Calculated properties

Na3TeO3F3 in R3 by r2SCAN => electron density of states mass 0.71 m_e, effective density of conduction states at 300 K 1.5e+19 per cm³, distance to the next conduction band 3.91 eV, hole mass 13 m_e, hole density of states mass 26 m_e, effective density of valence states at 300 K 3.4e+21 per cm³
RuCsBr6 in No. 216 by r2SCAN+rVV10 => electron density of states mass 2.1 m_e, effective density of conduction states at 300 K 7.5e+19 per cm³, distance to the next conduction band of its spin 0.17 eV, hole mass 1.6 m_e, hole density of states mass 3.1 m_e, effective density of valence states at 300 K 1.3e+20 per cm³
NiEr6I10 in No. 2 by r2SCAN+rVV10 => electron density of states mass 1.3 m_e, effective density of conduction states at 300 K 3.5e+19 per cm³, distance to the next conduction band 0.07 eV, hole mass 1.6 m_e, hole density of states mass 2.1 m_e, effective density of valence states at 300 K 7.6e+19 per cm³
PuNaKCl6 in No. 163 by r2SCAN+rVV10 => electron density of states mass 17 m_e, effective density of conduction states at 300 K 1.8e+21 per cm³, distance to the next conduction band of its spin 0.00 eV, distance to the conduction bottom of the other spin 1.02 eV, hole mass 9.9 m_e, hole density of states mass 4.5 m_e
NiSnTeO6 in P-31c by r2SCAN+U => electron density of states mass 0.27 m_e, effective density of conduction states at 300 K 3.5e+18 per cm³, distance to the next conduction band of its spin 2.49 eV, hole mass 4.6 m_e, hole density of states mass 8.0 m_e, effective density of valence states at 300 K 5.7e+20 per cm³
NdSO4Cl in No. 14 by r2SCAN => electron density of states mass 1.5 m_e, effective density of conduction states at 300 K 4.5e+19 per cm³, distance to the next conduction band 0.50 eV, hole mass 2.1 m_e, hole density of states mass 3.4 m_e, effective density of valence states at 300 K 1.6e+20 per cm³
disilver sulfide in No. 63 by r2SCAN => electron density of states mass 0.52 m_e, effective density of conduction states at 300 K 9.3e+18 per cm³, distance to the next conduction band 0.12 eV, hole mass 0.62 m_e, hole density of states mass 3.2 m_e, effective density of valence states at 300 K 1.4e+20 per cm³; vs experimental value: Ag2S (β): hole mass 0.23 m_e
WLiF5 in No. 15 by r2SCAN+U => electron density of states mass 19 m_e, effective density of conduction states at 300 K 2e+21 per cm³, distance to the next conduction band of its spin 0.93 eV, hole density of states mass 30 m_e, effective density of valence states at 300 K 4.1e+21 per cm³, distance to the next valence band of its spin 0.05 eV
NaYCd2O4 in I4/mmm by r2SCAN => electron density of states mass 0.23 m_e, effective density of conduction states at 300 K 2.7e+18 per cm³, distance to the next conduction band 3.79 eV, hole mass 1.1 m_e, hole density of states mass 3.8 m_e, effective density of valence states at 300 K 1.8e+20 per cm³
HoLaNa2Te4 in No. 10 by r2SCAN+rVV10 => electron density of states mass 0.85 m_e, effective density of conduction states at 300 K 2e+19 per cm³, distance to the next conduction band 0.05 eV, hole mass 0.78 m_e, hole density of states mass 1.2 m_e, effective density of valence states at 300 K 3.3e+19 per cm³
CuSrAs in No. 109 by r2SCAN => electron density of states mass 3.3 m_e, effective density of conduction states at 300 K 1.5e+20 per cm³, distance to the next conduction band 0.00 eV, hole mass 0.47 m_e, hole density of states mass 2.1 m_e, effective density of valence states at 300 K 7.8e+19 per cm³
Li3MnP2O8 in No. 15 by r2SCAN+U => electron density of states mass 23 m_e, effective density of conduction states at 300 K 2.8e+21 per cm³, distance to the next conduction band of its spin 0.00 eV, distance to the conduction bottom of the other spin 1.79 eV, hole mass 3.6 m_e, hole density of states mass 3.1 m_e
Zr2FeNaF11 in No. 12 by r2SCAN+U => electron density of states mass 9.8 m_e, effective density of conduction states at 300 K 7.8e+20 per cm³, distance to the next conduction band of its spin 0.01 eV, hole density of states mass 26 m_e, effective density of valence states at 300 K 3.4e+21 per cm³, distance to the next valence band of its spin 2.03 eV
AgRb4F5 in No. 79 by r2SCAN => electron density of states mass 0.58 m_e, effective density of conduction states at 300 K 1.1e+19 per cm³, distance to the next conduction band 3.36 eV, hole density of states mass 36 m_e, effective density of valence states at 300 K 5.5e+21 per cm³, distance to the next valence band 0.06 eV
Ta2TiZnBa4O12 in No. 123 by r2SCAN => electron density of states mass 1.7 m_e, effective density of conduction states at 300 K 5.4e+19 per cm³, distance to the next conduction band 0.72 eV, hole mass 0.84 m_e, hole density of states mass 3.0 m_e, effective density of valence states at 300 K 1.3e+20 per cm³
LaRbCs2Cl6 in No. 12 by r2SCAN+rVV10 => electron density of states mass 31 m_e, effective density of conduction states at 300 K 4.4e+21 per cm³, distance to the next conduction band 0.07 eV, hole mass 6.7 m_e, hole density of states mass 6.0 m_e, effective density of valence states at 300 K 3.6e+20 per cm³
Au2TlP in I-42d by r2SCAN+rVV10 => electron density of states mass 1.1 m_e, effective density of conduction states at 300 K 3e+19 per cm³, distance to the next conduction band 1.03 eV, hole mass 0.70 m_e, hole density of states mass 3.3 m_e, effective density of valence states at 300 K 1.5e+20 per cm³
PuNp3Rb4Se8 in No. 166 by r2SCAN+rVV10 => electron density of states mass 6.3 m_e, effective density of conduction states at 300 K 4e+20 per cm³, distance to the next conduction band of its spin 0.00 eV, distance to the conduction bottom of the other spin 0.81 eV, hole mass 0.91 m_e, hole density of states mass 1.2 m_e
TiPuBa2O6 in No. 225 by r2SCAN => electron density of states mass 30 m_e, effective density of conduction states at 300 K 4.2e+21 per cm³, distance to the next conduction band of its spin 0.00 eV, hole density of states mass 38 m_e, effective density of valence states at 300 K 5.8e+21 per cm³, distance to the next valence band of its spin 0.09 eV
Ta3NpTl2O12 in No. 166 by r2SCAN => electron density of states mass 36 m_e, effective density of conduction states at 300 K 5.5e+21 per cm³, distance to the next conduction band 0.53 eV, hole mass 2.1 m_e, hole density of states mass 3.9 m_e, effective density of valence states at 300 K 1.9e+20 per cm³
ZrTl2I4Br2 in No. 12 by r2SCAN+rVV10 => electron density of states mass 1.7 m_e, effective density of conduction states at 300 K 5.5e+19 per cm³, distance to the next conduction band 0.23 eV, hole mass 1.0 m_e, hole density of states mass 2.0 m_e, effective density of valence states at 300 K 7e+19 per cm³
C6H13O3PSe in Cc by r2SCAN+rVV10 => electron density of states mass 4.1 m_e, effective density of conduction states at 300 K 2.1e+20 per cm³, distance to the next conduction band 0.02 eV, hole density of states mass 23 m_e, effective density of valence states at 300 K 2.7e+21 per cm³, distance to the next valence band 0.00 eV
MnSO4 in Pmn21 by r2SCAN+U => electron density of states mass 0.54 m_e, effective density of conduction states at 300 K 1e+19 per cm³, distance to the next conduction band of its spin 0.34 eV, hole mass 6.7 m_e, hole density of states mass 12 m_e, effective density of valence states at 300 K 1e+21 per cm³
MoGaScO6 in No. 102 by r2SCAN => electron density of states mass 1.6 m_e, effective density of conduction states at 300 K 5.2e+19 per cm³, distance to the next conduction band 0.33 eV, hole mass 2.1 m_e, hole density of states mass 2.1 m_e, effective density of valence states at 300 K 7.5e+19 per cm³
Li7Ba2CuN4 in Imm2 by r2SCAN => electron density of states mass 1.6 m_e, effective density of conduction states at 300 K 4.9e+19 per cm³, distance to the next conduction band 0.01 eV, hole mass 1.6 m_e, hole density of states mass 4.6 m_e, effective density of valence states at 300 K 2.5e+20 per cm³
RbNaAgH3 in P21/m by r2SCAN => electron density of states mass 2.7 m_e, effective density of conduction states at 300 K 1.1e+20 per cm³, distance to the next conduction band 0.79 eV, hole mass 1.4 m_e, hole density of states mass 3.8 m_e, effective density of valence states at 300 K 1.9e+20 per cm³
PuNpBr5 in No. 11 by r2SCAN+rVV10 => electron density of states mass 6.0 m_e, effective density of conduction states at 300 K 3.7e+20 per cm³, distance to the next conduction band of its spin 0.00 eV, distance to the conduction bottom of the other spin 0.77 eV, hole mass 7.1 m_e, hole density of states mass 4.0 m_e
Y5Lu3O12 in No. 1 by r2SCAN => electron density of states mass 0.51 m_e, effective density of conduction states at 300 K 9.3e+18 per cm³, distance to the next conduction band 0.54 eV, hole mass 5.0 m_e, hole density of states mass 5.8 m_e, effective density of valence states at 300 K 3.5e+20 per cm³
EuFrSb in No. 129 by r2SCAN+rVV10 => electron density of states mass 2.1 m_e, effective density of conduction states at 300 K 7.6e+19 per cm³, distance to the next conduction band of its spin 0.00 eV, distance to the conduction bottom of the other spin 0.08 eV, hole mass 37 m_e, hole density of states mass 29 m_e
VRbSbI6 in No. 149 by r2SCAN+U+rVV10 => electron density of states mass 2.5 m_e, effective density of conduction states at 300 K 1e+20 per cm³, distance to the next conduction band of its spin 0.01 eV, hole mass 7.0 m_e, hole density of states mass 4.8 m_e, effective density of valence states at 300 K 2.6e+20 per cm³
SmRbTe2 in No. 166 by r2SCAN+rVV10 => electron density of states mass 1.3 m_e, effective density of conduction states at 300 K 3.8e+19 per cm³, distance to the next conduction band 1.99 eV, hole mass 0.53 m_e, hole density of states mass 1.1 m_e, effective density of valence states at 300 K 2.7e+19 per cm³
C10H12N2O6S2 in No. 14 by r2SCAN+rVV10 => electron density of states mass 3.4 m_e, effective density of conduction states at 300 K 1.5e+20 per cm³, distance to the next conduction band 0.08 eV, hole mass 2.0 m_e, hole density of states mass 3.0 m_e, effective density of valence states at 300 K 1.3e+20 per cm³